Ca2Zn2GeSn in #187, with the lattice vectors of Sr2Zn2GeSn by PET-OMat-S (machine-learned potential) (remark: without LO-TO splitting) -> top optical phonon 201 cm⁻¹
V2S5 in #15, with the lattice vectors of Ta2S5 by vdW-DF2 -> density of states within about 0.4 eV of the Fermi level 0.428 states/eV per atom
Si3GeSn2 in I-4m2, +3% biaxial strain in the (001) plane, other dimensions held by r²SCAN+SOC -> theoretical band gap 0.16 eV
BN in #42, (010) plane strained biaxially by -2% by r²SCAN+rVV10 -> lattice constant a 2.454 Å, lattice constant b 6.518 Å, lattice constant c 4.243 Å, density 2.429 g/cm³, mean distance to the nearest neighbour 1.415 Å, shortest distance from B to its first shell of neighbours 1.415 Å [measured: unstrained BN (cubic, F-43m): density = 3.49 g/cm³ (polycrystal, compact pressed at 2440 C, no residual graphitic BN, water immersion)]
ScBr2I in #12 by rVV10 (remark: doubtful: it relaxed to a cell whose proportions differ from the given one's by over 8%) -> theoretical band gap 0.00 eV
La3Y2Si2O12 in #12 by HSEsol (remark: doubtful: the cell and its end members may not have kept one structure) -> energy of mixing from Y5Si2O12 and La5Si2O12 in the C2/m structure -0.881 meV/atom
BaSrPtO3 in #12 by r2SCAN (remark: doubtful) -> mean electron mass 0.41 electron masses
In2GaAlP4 in #156, pressure: 6 GPa by r2SCAN (remark: without LO-TO splitting) -> top optical phonon 475 cm⁻¹